Simulation summary

Calculations on gaseous FeCpMe(CO)2⁻ (doublet, anion of: dicarbonyl(cyclopentadienyl)(methyl)iron) with r2SCAN-D4//ωB97X-D3(BJ) yield an electronic energy of the quartet relative to the doublet of 0.70 eV.